Simulation summary

Compound  Symmetry  Theory  Result
α-BaAlF5  -  r²SCAN shifted to the HSE06 gap  refractive index along the a axis at 589 nm 1.48; refractive index at 589 nm for light polarized along b 1.48; c-axis refractive index at 589 nm 1.49
Bi4Te2O9Br2  P4mm  r²SCAN+rVV10 shifted to the HSE06 gap  absorption threshold for vertical transitions at α = 1 μm⁻¹ 3.77 eV; calculated offset of the absorption onset above the band gap 0.75 eV; absorption threshold for vertical transitions at α = 10 μm⁻¹ 4.18 eV; direct absorption coefficient at 589 nm 0.00 per μm; ideal PCE at 0.5 μm absorber thickness (direct transitions only) 0.5 %
La2Mg3Ni2Al  Cm, no. 8  r2SCAN meta-GGA  n(La 5d) per atom summed over filled states 2.7; mean energy of the filled lanthanum 5d states measured from the Fermi level -1.94 eV; n(La 4f) per atom summed over filled states 0.2; mean energy of the filled lanthanum 4f states measured from the Fermi level -1.35 eV; n(Ni 3d) per atom summed over filled states 9.0; mean energy of the filled nickel 3d states measured from the Fermi level -1.83 eV
BaAcMnO4  I4mm, no. 107  r²SCAN+U  size of the Mn NMR quadrupolar coupling C_Q 4.98 MHz; highest zero-field quadrupole resonance frequency of the Mn nuclei 1.49 MHz; actinium electric field gradient (V_zz) -20.5 ×10²¹ V/m²; electric field gradient asymmetry η at the actinium nucleus 0.00